adsorbed Al(Me-amd) → adsorbed Al + adsorbed Me-amd on a mixed-terminated (Al/Ru) RuAl(110) slab (Me-amd: N,N'-dimethylacetamidinate) was studied in harmonic transition-state theory on rev-vdW-DF2 (remark: this method missed its lab check on barriers; DFT didn't follow the whole path), where its log10 of the forward rate constant in s⁻¹ at 200 °C equals 2.9, its log10 of the forward rate constant in s⁻¹ at 300 °C equals 4.1, its log10 of the forward rate constant in s⁻¹ at 400 °C equals 5.0 and its lg(k_rev/s⁻¹) at 300 °C, site-normalised, unit coverages equals 8.0. Within harmonic transition-state theory on RPBE//rev-vdW-DF2, the dissociation of adsorbed MoOCl₃ into adsorbed MoOCl₂ and Cl on Zn-precovered Mo(110) (14.3 Zn atoms per nm²) (surface cell area 1.12 nm²) (remark: may be too fast, as any rise to the separated fragments isn't counted) is found to have a log10 of the forward rate constant in s⁻¹ at 200 °C of 9.7, a log10 of the forward rate constant in s⁻¹ at 300 °C of 10.3, a log10 of the forward rate constant in s⁻¹ at 400 °C of 10.6 and a log10 of the reactive sticking coefficient at 300 °C of -5.0.